rhombohedral Lu3BiO6 in R-3, #148 by SevenNet-0 (machine-learned potential) => elastic stiffness coefficient c44 51.63 GPa, Hill-averaged Poisson ratio 0.333, isotropic aggregate VP 4.753 km/s, S-wave velocity of the polycrystalline material 2.379 km/s, elastic-constant Debye temperature TD 322.7 K
Nb7Ge in I4/mmm by MACE-MPA-0 (machine-learned potential) => elastic stiffness coefficient c44 24.10 GPa, Hill-averaged Poisson ratio 0.417, isotropic aggregate VP 5.131 km/s, S-wave velocity of the polycrystalline material 1.934 km/s, elastic-constant Debye temperature TD 250.9 K
tetragonal CuMg5 in P4/mmm, #123 by SevenNet-0 (machine-learned potential) => elastic stiffness coefficient c44 14.57 GPa, Hill-averaged Poisson ratio 0.367, isotropic aggregate VP 5.023 km/s, S-wave velocity of the polycrystalline material 2.300 km/s, elastic-constant Debye temperature TD 282.4 K
AgHg2GaTe4 in I-42m by PET-OMat-S (machine-learned potential) => elastic stiffness coefficient c44 20.87 GPa, Hill-averaged Poisson ratio 0.317, isotropic aggregate VP 2.889 km/s, S-wave velocity of the polycrystalline material 1.495 km/s, elastic-constant Debye temperature TD 153.4 K
CdHf2Mo in P4/mmm by PET-MAD-S 1.6 (machine-learned potential) => elastic stiffness coefficient c44 65.75 GPa, Hill-averaged Poisson ratio 0.298, isotropic aggregate VP 4.004 km/s, S-wave velocity of the polycrystalline material 2.148 km/s, elastic-constant Debye temperature TD 263.8 K
tetragonal BaPtPb3 in I4mm, #107 by PET-OMat-S (machine-learned potential) => elastic stiffness coefficient c44 12.64 GPa, Hill-averaged Poisson ratio 0.369, isotropic aggregate VP 2.583 km/s, S-wave velocity of the polycrystalline material 1.177 km/s, elastic-constant Debye temperature TD 125.8 K
tetragonal CrHfPt6 in P4/mmm, #123 by PET-OMat-S (machine-learned potential) => elastic stiffness coefficient c44 113.7 GPa, Hill-averaged Poisson ratio 0.317, isotropic aggregate VP 4.267 km/s, S-wave velocity of the polycrystalline material 2.207 km/s, elastic-constant Debye temperature TD 293.6 K
rhombohedral ordered CdS0.25Se0.5Te0.25 in R3m, #160 by PET-MAD-S 1.6 (machine-learned potential) => elastic stiffness coefficient c44 31.27 GPa, Hill-averaged Poisson ratio 0.305, isotropic aggregate VP 3.854 km/s, S-wave velocity of the polycrystalline material 2.043 km/s, elastic-constant Debye temperature TD 237.5 K
cubic CdO in Fm-3m, #225 by DFT-PBEsol => elastic stiffness coefficient c44 46.27 GPa, Hill-averaged Poisson ratio 0.351, isotropic aggregate VP 5.060 km/s, S-wave velocity of the polycrystalline material 2.426 km/s, elastic-constant Debye temperature TD 345.3 K [experiment: Debye temperature = 255 K (NaCl type, 298 K, diffraction, X-ray Debye-Waller factors)]
rhombohedral B2Al5As4Sb3 in R3m, #160 by PET-OMat-S (machine-learned potential) => elastic stiffness coefficient c44 34.83 GPa, Hill-averaged Poisson ratio 0.269, theoretical Vickers hardness (Hv, empirical model) 5.349 GPa, isotropic aggregate VP 5.174 km/s, S-wave velocity of the polycrystalline material 2.909 km/s, elastic-constant Debye temperature TD 337.5 K
tetragonal MnFe5Co2 in I4/mmm, #139 by PET-OMat-S (machine-learned potential) => elastic stiffness coefficient c44 108.9 GPa, Hill-averaged Poisson ratio 0.290, isotropic aggregate VP 6.016 km/s, S-wave velocity of the polycrystalline material 3.272 km/s, elastic-constant Debye temperature TD 483.2 K
trigonal BaZn2P2 in P-3m1, #164 by PET-OMAD-S (machine-learned potential) => elastic stiffness coefficient c44 35.74 GPa, Hill-averaged Poisson ratio 0.237, isotropic aggregate VP 4.752 km/s, S-wave velocity of the polycrystalline material 2.791 km/s, elastic-constant Debye temperature TD 331.6 K
tetragonal MgSc2Rh in P4/mmm, #123 by HSE12s => elastic stiffness coefficient c44 60.72 GPa, Hill-averaged Poisson ratio 0.310, isotropic aggregate VP 5.119 km/s, S-wave velocity of the polycrystalline material 2.688 km/s, elastic-constant Debye temperature TD 330.6 K
tetragonal HfFePtSi2 in I-4m2, #119, at the lattice parameters of HfFeNiSi2 by PET-OMat-S (machine-learned potential) => elastic stiffness coefficient c44 116.1 GPa, Hill-averaged Poisson ratio 0.328, isotropic aggregate VP 5.952 km/s, S-wave velocity of the polycrystalline material 3.013 km/s, elastic-constant Debye temperature TD 422.4 K
tetragonal CoCuAl2 in I4/mmm, #139 by PET-OMat-S (machine-learned potential) => elastic stiffness coefficient c44 108.7 GPa, Hill-averaged Poisson ratio 0.300, isotropic aggregate VP 6.279 km/s, S-wave velocity of the polycrystalline material 3.357 km/s, elastic-constant Debye temperature TD 482.4 K
rhombohedral WO3 in R-3c, #167, at the lattice parameters of TeO3 by PET-MAD-S 1.6 (machine-learned potential) => elastic stiffness coefficient c44 116.6 GPa, Hill-averaged Poisson ratio 0.117, isotropic aggregate VP 4.948 km/s, S-wave velocity of the polycrystalline material 3.258 km/s, elastic-constant Debye temperature TD 469.8 K [experiment: unstrained WO3 (phase not stated): Debye temperature = 380 K (1 to 55 K, calorimetric, heat capacity)]
FeIr2Al4 in I4/mmm, on the lattice of FeCo2Al4 by MACE-MPA-0 (machine-learned potential) => elastic stiffness coefficient c44 158.0 GPa, Hill-averaged Poisson ratio 0.302, isotropic aggregate VP 7.137 km/s, S-wave velocity of the polycrystalline material 3.800 km/s, elastic-constant Debye temperature TD 537.5 K
tetragonal Hf4CoNi3Ge4 in I-42m, #121 by PET-OMat-S (machine-learned potential) => elastic stiffness coefficient c44 80.77 GPa, Hill-averaged Poisson ratio 0.277, isotropic aggregate VP 4.797 km/s, S-wave velocity of the polycrystalline material 2.663 km/s, elastic-constant Debye temperature TD 353.2 K
tetragonal Ta8Ru3Cu in P4/mmm, #123 by MACE-MPA-0 (machine-learned potential) => elastic stiffness coefficient c44 90.16 GPa, Hill-averaged Poisson ratio 0.375
trigonal Nb10Si6C in P-31m, #162 by PET-OMat-S (machine-learned potential) => elastic stiffness coefficient c44 94.53 GPa, Hill-averaged Poisson ratio 0.262, isotropic aggregate VP 6.870 km/s, S-wave velocity of the polycrystalline material 3.901 km/s, elastic-constant Debye temperature TD 516.6 K
tetragonal BaIn6Sn2 in P4/mmm, #123 by PET-OMAD-S (machine-learned potential) (remark: doubtful: it relaxed to a cell whose proportions differ from the given one's by over 8%) => elastic stiffness coefficient c44 7.04 GPa, Hill-averaged Poisson ratio 0.425, isotropic aggregate VP 2.566 km/s, S-wave velocity of the polycrystalline material 0.929 km/s, elastic-constant Debye temperature TD 102.7 K
tetragonal Au4Pd4Ge in I4/mmm, #139 by MACE-MPA-0 (machine-learned potential) => elastic stiffness coefficient c44 35.17 GPa, Hill-averaged Poisson ratio 0.402, isotropic aggregate VP 3.407 km/s, S-wave velocity of the polycrystalline material 1.377 km/s, elastic-constant Debye temperature TD 181.7 K
tetragonal Mn2HgS2Te in I-4m2, #119 by PET-OMat-S (machine-learned potential) (remark: not the ground state) => elastic stiffness coefficient c44 17.93 GPa, Hill-averaged Poisson ratio 0.381, isotropic aggregate VP 3.397 km/s, S-wave velocity of the polycrystalline material 1.491 km/s, elastic-constant Debye temperature TD 167.7 K
tetragonal MgSnBi2 in I-42d, #122 by PET-OMAD-S (machine-learned potential) => elastic stiffness coefficient c44 16.26 GPa, Hill-averaged Poisson ratio 0.336, isotropic aggregate VP 2.844 km/s, S-wave velocity of the polycrystalline material 1.415 km/s, elastic-constant Debye temperature TD 141.4 K
tetragonal UCu2Ge2 in P4/nmm, #129 by PET-OMat-S (machine-learned potential) => elastic stiffness coefficient c44 49.17 GPa, Hill-averaged Poisson ratio 0.326, isotropic aggregate VP 4.003 km/s, S-wave velocity of the polycrystalline material 2.032 km/s, elastic-constant Debye temperature TD 263.7 K
trigonal SrRh2Se6 in P-31m, #162 by MACE-MPA-0 (machine-learned potential) => elastic stiffness coefficient c44 17.56 GPa, Hill-averaged Poisson ratio 0.356, isotropic aggregate VP 3.686 km/s, S-wave velocity of the polycrystalline material 1.742 km/s, elastic-constant Debye temperature TD 201.9 K
Ca2NiO3F in P4/nmm by PET-OMat-S (machine-learned potential) => elastic stiffness coefficient c44 33.31 GPa, Hill-averaged Poisson ratio 0.319, isotropic aggregate VP 6.378 km/s, S-wave velocity of the polycrystalline material 3.291 km/s, elastic-constant Debye temperature TD 473.7 K
Mn2Co3Si in P-3m1 by MACE-MPA-0 (machine-learned potential) => elastic stiffness coefficient c44 93.09 GPa, Hill-averaged Poisson ratio 0.258, isotropic aggregate VP 6.507 km/s, S-wave velocity of the polycrystalline material 3.714 km/s, elastic-constant Debye temperature TD 547.5 K
trigonal PdGe4 in P3121, #152 by DFT-PBEsol => elastic stiffness coefficient c44 40.63 GPa, Hill-averaged Poisson ratio 0.329, isotropic aggregate VP 4.370 km/s, S-wave velocity of the polycrystalline material 2.204 km/s, elastic-constant Debye temperature TD 281.6 K
tetragonal Fe4CoAl5 in P4/mmm, #123 by SevenNet-l3i5 (machine-learned potential) => elastic stiffness coefficient c44 131.8 GPa, Hill-averaged Poisson ratio 0.278, isotropic aggregate VP 7.488 km/s, S-wave velocity of the polycrystalline material 4.151 km/s, elastic-constant Debye temperature TD 604.9 K
CaCu in Pm-3m by DFT-PBEsol => elastic stiffness coefficient c44 25.29 GPa, Hill-averaged Poisson ratio 0.280, isotropic aggregate VP 4.231 km/s, S-wave velocity of the polycrystalline material 2.338 km/s, elastic-constant Debye temperature TD 279.3 K
tetragonal Ag8Ni in I4/mmm, #139 by SevenNet-l3i5 (machine-learned potential) => elastic stiffness coefficient c44 43.31 GPa, Hill-averaged Poisson ratio 0.373, isotropic aggregate VP 3.858 km/s, S-wave velocity of the polycrystalline material 1.739 km/s, elastic-constant Debye temperature TD 225.5 K